First-principles data

- tetragonal RhIr₃Ga₄ (P4/mmm, #123), 193Ir Mössbauer parameters: r²SCAN ⟨δ⟩ relative to Ir metal -1.24 mm/s
- monoclinic ZrTiIr₂Sb₂ (Pm, #6), 193Ir Mössbauer parameters: r²SCAN ⟨δ⟩ relative to Ir metal 0.43 mm/s
- rhombohedral La₃Ir₈Sn (R3m, #160), 193Ir Mössbauer parameters: r²SCAN ⟨δ⟩ relative to Ir metal 0.83 mm/s
- tetragonal La₂MnIr₄Ge₃ (P-4m2, #115), 193Ir Mössbauer parameters: r²SCAN ⟨δ⟩ relative to Ir metal 0.30 mm/s
- Mg2Hf2Ir3 (R-3m), 193Ir Mössbauer spectrum: r²SCAN ⟨δ⟩ relative to Ir metal 1.14 mm/s
- trigonal Sc₂Ir₃In (P-3m1, #164), 193Ir Mössbauer parameters: r²SCAN ⟨δ⟩ relative to Ir metal -0.05 mm/s
- hexagonal Zr₂Ir₄P₃ (P-62m, #189), 193Ir Mössbauer parameters: r²SCAN ⟨δ⟩ relative to Ir metal -0.43 mm/s
- orthorhombic Cr₂CoIr₅ (Amm2, #38), 193Ir Mössbauer parameters: r²SCAN ⟨δ⟩ relative to Ir metal 0.79 mm/s
- tetragonal MgZr₂Ir₃ (P4/mmm, #123), 193Ir Mössbauer parameters: r²SCAN ⟨δ⟩ relative to Ir metal 0.94 mm/s
- La3Ir3Ga (Cmcm), 193Ir Mössbauer spectrum: r²SCAN ⟨δ⟩ relative to Ir metal 1.53 mm/s
- hexagonal YIrZn (P-62m, #189), 193Ir Mössbauer parameters: r²SCAN ⟨δ⟩ relative to Ir metal 1.78 mm/s
- tetragonal Ce₂FeIr₃Si₄ (P-4m2, #115), 193Ir Mössbauer parameters: r²SCAN ⟨δ⟩ relative to Ir metal 0.21 mm/s
- tetragonal La₂ScIr₄Ga₃ (P-4m2, #115), 193Ir Mössbauer parameters: r²SCAN ⟨δ⟩ relative to Ir metal 0.81 mm/s
- hexagonal CaIr₆Ge₃Si (P-6m2, #187), 193Ir Mössbauer parameters: r²SCAN ⟨δ⟩ relative to Ir metal -0.88 mm/s
- CoIr2 (Pnma), 193Ir Mössbauer spectrum: r²SCAN ⟨δ⟩ relative to Ir metal 0.53 mm/s
- orthorhombic Mg₅ZrIr₆ (Cmmm, #65), 193Ir Mössbauer parameters: r²SCAN ⟨δ⟩ relative to Ir metal 0.05 mm/s
- cubic La₄Ir₇Ge₆ (Im-3m, #229), 193Ir Mössbauer parameters: r²SCAN ⟨δ⟩ relative to Ir metal -0.06 mm/s
- La2HfIr4Ge3 (P-4m2), 193Ir Mössbauer spectrum: r²SCAN ⟨δ⟩ relative to Ir metal 0.40 mm/s
- tetragonal Fe₃Ir₄ (I4/mmm, #139), 193Ir Mössbauer parameters: r²SCAN ⟨δ⟩ relative to Ir metal 0.17 mm/s
- tetragonal Ca₂NbIr₄Ge₃ (P-4m2, #115), 193Ir Mössbauer parameters: r²SCAN ⟨δ⟩ relative to Ir metal 0.44 mm/s
- tetragonal Ca₂Ir₅InSi₂ (P4/mbm, #127), 193Ir Mössbauer parameters: r²SCAN ⟨δ⟩ relative to Ir metal -0.46 mm/s
- rhombohedral Y₃Ir₈In (R3m, #160), 193Ir Mössbauer parameters: r²SCAN ⟨δ⟩ relative to Ir metal 0.84 mm/s
- monoclinic La₁₂Ni₂Ir₅ (C2/m, #12), 193Ir Mössbauer parameters: r²SCAN ⟨δ⟩ relative to Ir metal 2.98 mm/s
- cubic V₃Ir₄Al₈ (Pm-3m, #221), 193Ir Mössbauer parameters: r²SCAN ⟨δ⟩ relative to Ir metal 0.52 mm/s
- monoclinic Nb₆RuIr₅ (C2/m, #12), 193Ir Mössbauer parameters: r²SCAN ⟨δ⟩ relative to Ir metal 1.18 mm/s
- monoclinic BaIr₂Ge₂ (P2₁/c, #14), 193Ir Mössbauer parameters: r²SCAN ⟨δ⟩ relative to Ir metal -0.12 mm/s
- monoclinic Ca₂Ir₂ZnIn₃ (Cm, #8), 193Ir Mössbauer parameters: r²SCAN ⟨δ⟩ relative to Ir metal 0.43 mm/s
- triclinic Ti₄Ir₃ (P-1, #2), 193Ir Mössbauer parameters: r²SCAN ⟨δ⟩ relative to Ir metal 1.44 mm/s
- tetragonal Ir₄Ga₃Al (P4/mmm, #123), 193Ir Mössbauer parameters: r²SCAN ⟨δ⟩ relative to Ir metal -1.11 mm/s
- tetragonal CoRuIr₆ (P4/mmm, #123), 193Ir Mössbauer parameters: r²SCAN ⟨δ⟩ relative to Ir metal 0.41 mm/s
- rhombohedral Sc₃Ir₄Sn (R-3m, #166), 193Ir Mössbauer parameters: r²SCAN ⟨δ⟩ relative to Ir metal 0.27 mm/s
- tetragonal Ca₂Ir₃PtGe₄ (P-4m2, #115), 193Ir Mössbauer parameters: r²SCAN ⟨δ⟩ relative to Ir metal 0.40 mm/s